{"formula": "MgHg2SSe2", "sg": "Cmc21", "case": "(110) surface, 12.6 Å film", "xc": "r²SCAN+SOC", "remark": "doubtful: it includes the strain energy of another functional's geometry", "γ_surf [J m-2]": 0.35}
{"formula": "Rb4GaI5", "sg": "I4", "case": "(110) surface, 15.9 Å film", "xc": "HSE", "E_vac − E_VBM [eV]": 5.13}
{"formula": "Ba-Pt-Pd compound Ba2PtPd", "sg": "P21/m, #11", "xc": "LDA", "remark": "doubtful: it includes the strain energy of another functional's geometry", "ΔE_f [eV atom⁻¹]": -0.56}
{"formula": "NiOsAl4B4", "sg": "P4/m", "xc": "GGA-PBEsol", "density of states N(E) averaged over approximately E_F ± 0.4 eV [states/eV per atom]": 0.230, "energy relative to the composition-weighted average of NiAl2B2 and OsAl2B2 in their P4/mbm forms [meV per atom]": -2.594}
{"formula": "Sc-Fe compound ScFe3", "sg": "R-3m, #166", "xc": "r²SCAN", "density of states N(E) averaged over approximately E_F ± 0.4 eV [states/eV per atom]": 0.746, "spin polarization near the Fermi level [%]": -53.15, "largest single-site spin moment (m_max) [μ_B]": 2.637}
{"formula": "Ta-Nb compound Ta4Nb5", "sg": "I4/mmm, #139", "case": "(100) facet, 9.8 Å film", "xc": "r²SCAN", "work function φ [eV]": 3.58}
{"formula": "ordered Ba2InTe1.5Se2.5", "sg": "P1, #1", "xc": "r²SCAN", "density of states N(E) averaged over approximately E_F ± 0.4 eV [states/eV per atom]": 0.073}
{"formula": "Rh-Sn compound Rh3Sn7", "sg": "Im-3m, #229", "case": "V_Sn (q = 0) (4-fold site), 40-atom cell, Rh-rich", "xc": "LDA", "remark": "doubtful: it includes the strain energy of another functional's geometry", "formation energy [eV]": 0.60}